Simulation summary

| Compound | Symmetry | System | Functional | Ionization potential [eV] | expt. |
|---|---|---|---|---|---|
| monoclinic RbYBr4 (110) | C2/c, #15 | - | r2SCAN+rVV10 | 6.67 | - |
| tetragonal CsYSe4 (001) | P4/nbm, #125 | - | r²SCAN | 1.02 | - |
| Cd2Zn2TeSe3 | C2 | (30-1) surface | r2SCAN+rVV10 | 5.76 | - |
| cubic MgPo (110) | F-43m, #216 | - | r2SCAN+rVV10 | 5.66 | - |
| rhombohedral MnZrO3 (11-20) | R3c, #161 | - | r²SCAN | 5.04 | - |
| monoclinic N6SO2 (100) | C2/c, #15 | - | r2SCAN+rVV10 | 8.01 | - |
| orthorhombic CsVOF4 (001) | Pnma, #62 | - | r²SCAN | 8.53 | - |
| trigonal Pb5Bi2S8 (0001) | P-3m1, #164 | - | r²SCAN | 5.96 | - |
| monoclinic Sc2O3 (20-1) | - | - | r²SCAN | 7.25 | - |
| SnS2 | P21/c | (100) surface | r2SCAN+rVV10 | 6.80 | SnS2 (P-3m1): ionisation energy 6.44 eV (single crystal, 300 K, slight surface contamination, possible band bending, XPS) |
| tetragonal NaAlTe2 (110) | I4/mcm, #140 | - | r2SCAN+rVV10 | 4.11 | - |
| CaSnSe2 | P4/mmm | (110) surface | r2SCAN+rVV10 | 3.58 | - |